Calculated properties

* hexagonal WSe2 (2H, P63/mmc) with 6.25% P occupancy of the Se site (2.0×10²¹ P atoms/cm³), bulk layered compound, periodic impurities in the neutral charge state, lattice vectors from r2SCAN+rVV10 before doping, SOC off: LAK on r2SCAN+rVV10 geometries (remark: not checked against measurements) doping-induced shift of the lowest sublevel of the split valence band edge -0.669 eV, SW of the lowest VBM sublevel 19 %, shift of the second-lowest VBM sublevel (doped − undoped) 0.353 eV, VBM spectral weight (second split component from the bottom) 78 %
* hydrogenated a-SiCN containing 39 atom % H (Si36N22C28H54 supercell), reaction Si-N + HBr → Si-Br + H-N of one molecule with one Si-N bond, attack at Si bearing 3 N and 1 C, one 1.77 Å bond chosen as representative, leaving N attached to 3 Si with its other bonds 118° and 122° from it: rev-vdW-DF2 on r2SCAN+rVV10 geometries (remark: barely checked against measurements; the glass is a bond-switching model; probably about 0.2 eV too low, to judge by coupled cluster on molecules; the highest of 2 saddles; the molecule is no longer intact at the start) activation energy relative to the molecule's lowest-energy state next to the bond 0.81 eV
* PtAl (#198), suspended (111)-oriented film, 1.69 nm in thickness,, thickness: 24 atomic layers, surfaces: nonequivalent, top termination: Pt, cut 0.87 Å above the next Al layer: DFT (r2SCAN) (remark: not checked against measurements) energy per atom relative to the bulk crystal at 0 K 0.220 eV atom⁻¹, surface excess energy based on nominal area at 0 K 2.05 J m-2
* O interstitial in amorphous In-Zn-O (In:Zn = 1:1), at a site where it rests at charge 0 as a peroxide ion, with O bonded to Zn at 2.04 Å, In at 2.19 Å, In at 2.21 Å, and O bonded to Zn at 2.16 Å, In at 2.23 Å, Fermi level at the conduction band minimum, against ½O2: DD-PBE0 (remark: a learned potential made the glass; not checked against measurements, and a related check on crystals missed; one site in one model) formation energy of the defect in the 0 charge state 0.87 eV, formation energy of the defect in the -2 charge state -0.90 eV
* SiClF3 on Si-terminated hexagonal MoSi2(10-11): r2SCAN+rVV10//rev-vdW-DF2 (remark: the same calculation in rev-vdW-DF2 missed its lab check on binding energies) G_ads (harmonic), 10 Pa, 200 °C 0.85 eV, G_ads (harmonic), 10 Pa, 300 °C 1.08 eV, G_ads (harmonic), 10 Pa, 400 °C 1.30 eV
* two-atom system of uncharged Cr and Pd in free space, lowest-energy spin-unrestricted solution found: scalar-relativistic ωB97M-V (remark: unlike r2SCAN's) number of spin-up minus spin-down electrons with the atoms 1.4 Å apart 2
* a-Ta2O5 (4.7 OH/nm²), reaction [C6H5N]H* + Ru(EtCp)2 → [C6H5N]Ru(EtCp)* + EtCpH (Ru(EtCp)2 = bis(ethylcyclopentadienyl)ruthenium) at a full inhibitor layer of aniline (bound by aniline + OH* → C6H6N* + H2O; 3.9 per nm²), 1.27 nm² supercell, gas pressure 10 Pa: transition-state theory on optB88-vdW//r2SCAN+rVV10 (remark: not checked against measurements; a higher saddle may lie on the way; a spectator ligand has slipped on or left its metal; an unconfirmed saddle; one patch of a glass that a learned potential made; the slab has a lower form; with estimated vibrations) activation energy of the reaction from the adsorbed state, from the local Arrhenius slope at 250 °C 3.68 eV, log10 of the forward rate constant from the adsorbed state (s⁻¹) at 250 °C -23.4, log10(k_rev/s⁻¹) at 250 °C 7.0, base-10 logarithm of the reactive sticking coefficient, 250 °C -33.4
* vacuum-separated ZrO2 (111) slab containing 5 cation layers and constructed from the monoclinic structure (space group P21/c), clean surface: r2SCAN+rVV10 (remark: not checked against measurements) effective coordination number in cation layer 1 from the surface, averaged over both faces 5.5, effective coordination number in cation layer 2 from the surface, averaged over both faces 6.7, effective coordination number in cation layer 3 from the surface, averaged over both faces 6.7
* hydroxylated m-HfO2(-111) surface (OH coverage: 2.3 nm⁻² terminal, 2.3 nm⁻² bridging), band of the Hf-Cl stretch of Cl bonded to Hf (one mode per cell) at the reacting site after the step O-H* + O-HfCl3* → (O)2HfCl2* + HCl (earlier: HfCl4 binds at O-H and loses Cl as HCl), simulation cell of 1.3 nm²: r2SCAN+rVV10 (remark: the product may have lower forms) mean internuclear distance r of the bonds taking part in the stretch 2.349 Å, interatomic force constant along the bond axis, from the Cartesian Hessian 14.2 eV/Å²
* asymmetric 77° (-7 1 5)/(0 1 -2) GB in C54-phase TiSi2, a < b < c setting: DFT (r2SCAN) (remark: not checked against measurements) grain boundary formation energy 1.56 J m-2
* amorphous In-Ga-O with In:Ga = 1:2, O atom (bonded to 1 In and 2 Ga at 1.84 to 2.21 Å), sample 2, generated by quenching, no defect introduced: DFT (r2SCAN) (remark: such values missed their lab check; a learned potential made the glass) ¹⁷O quadrupole coupling constant (C_Q) -2.89 MHz, quadrupole asymmetry parameter η 0.82
* β-ZrF4(100), reaction ZrBr2* + F* + HBr(g) → ZrBr3* + HF(g) at a top Zr atom (originally bonded to 6 F), 1.54 nm² cell: rev-vdW-DF2//r2SCAN+rVV10 (remark: not checked against measurements; a state may be metastable) energy change on ligand uptake 0.66 eV
* Sr-doped tetragonal (P42/nmc) ZrO2 with Sr on 3.12% of cation sites and compensating vacancies on 1.56% of O sites, epitaxially strained to the (111) plane of the polar phase at +3% biaxial strain, in its own lowest-energy orientation, single Zr31SrO63 SQS: DFT (PBEsol) (remark: not checked against measurements; the tetragonal cell is distorted, and is tetragonal only on average) smallest pseudocubic lattice constant 5.148 Å, second-longest pseudocubic lattice parameter 5.170 Å, longest edge of the pseudocubic cell 5.230 Å
* reaction in which aqueous H2O2 oxidizes the germanium–germanium bond of the Ge(SiH3)2(OH)-GeH3 cluster model for SiGe, oxidation in a single elementary step, 1 molar etchant, 3 more waters included explicitly: ωB97M-V/SMD//B3LYP-D4 (remark: this method missed its lab check; probably too high, as this functional overestimates saddles with a long O-O bond) Gibbs energy of the transition state relative to the separated reactants (2 Ge-O bonds form, Ge-Ge breaks, O-O breaks and 2 H transfers, 25 °C) 163.4 kJ/mol
* the reaction SiH3Cl* → SiH3* + Cl* on Si-terminated NiSi2(111) precovered with 3.3 (EtCp) per nm², 1.54 nm² cell: r2SCAN+rVV10//rev-vdW-DF2 (remark: the same calculation in rev-vdW-DF2 missed its lab check on clean surfaces' barriers; the layer rearranges into a lower form than its reference; the layer has a lower arrangement that the search missed; the barrier may be too high, as the path starts above the reactants' lowest state; the surface itself rearranges; the search may have missed a lower arrangement of the layer) reverse reaction barrier with respect to separately adsorbed products 1.82 eV
* LaZn5 (#191), geometry optimized at the r²SCAN level: hybrid DFT (HSE06) (ρ₀λ)_a, constant mean free path 20.8 ×10⁻¹⁶ Ω m², ρ₀λ product along c (constant mean free path approximation) 13.6 ×10⁻¹⁶ Ω m², resistivity-mean free path product ρλ in the constant-λ approximation (from the orientationally averaged conductivity) 17.7 ×10⁻¹⁶ Ω m²